{"compound": "Ga5As4P", "space_group": "Imm2", "method": "PET-OMat-S (machine-learned potential)", "volume [Å³/atom]": 23}
{"compound": "InGa₅AlP₇", "space_group": "R3m", "method": "GFN1-xTB (tight binding)", "volume [Å³/atom]": 23}
{"compound": "ScBiS2", "space_group": "C2/c", "method": "MACE-MPA-0 (machine-learned potential)", "volume [Å³/atom]": 25}
{"compound": "SrYAu₂Ga₂", "space_group": "P3̄m1", "method": "DFT (r2SCAN)", "volume [Å³/atom]": 23}
{"compound": "La₃PSeS", "space_group": "C2", "method": "hybrid DFT (HSE06)", "volume [Å³/atom]": 27}
{"compound": "Mn₂CoGa", "space_group": "F4̄3m", "system": "+1.2% biaxial strain in the (001) plane", "method": "hybrid DFT (HSE06)", "volume [Å³/atom]": 14}
{"compound": "Ti₂MoZr₆N₃", "space_group": "C2/m", "system": "-2% uniaxial strain along [010]", "method": "DFT-PBEsol", "volume [Å³/atom]": 16}
{"compound": "SrCaCdAsSb", "space_group": "Cmc2₁", "system": "+1% uniaxial strain along [100]", "method": "DFT (r2SCAN)", "volume [Å³/atom]": 30}
{"compound": "YRu2Sb2", "space_group": "I4/mmm", "method": "DFT (r2SCAN)", "volume [Å³/atom]": 21}
{"compound": "ordered Ga₀.₅Al₀.₅P", "space_group": "P3m1", "system": "+3% uniaxial strain along [11-20]", "method": "DFT (r2SCAN)", "volume [Å³/atom]": 21}
{"compound": "Ni₃Cu₂", "space_group": "R3̄m", "system": "at 8 GPa", "method": "DFT-PBEsol", "volume [Å³/atom]": 10}
{"compound": "HfTa₃Nb₂C₆", "space_group": "P3m1", "method": "MACE-MPA-0 (machine-learned potential)", "volume [Å³/atom]": 11}
{"compound": "HfTaW₄", "space_group": "Cmmm", "method": "optB86b-vdW", "volume [Å³/atom]": 17}
{"compound": "SrCaAgP", "space_group": "F-43m", "method": "AM05", "volume [Å³/atom]": 24}
{"compound": "RbLi₂Sb", "space_group": "R3̄m", "method": "DFT-PBEsol", "volume [Å³/atom]": 29}
{"compound": "ordered Mg₀.₂₅Zn₀.₇₅O", "space_group": "Cmmm", "system": "-1.2% uniaxial strain along [100]", "method": "DFT (r2SCAN)", "volume [Å³/atom]": 10}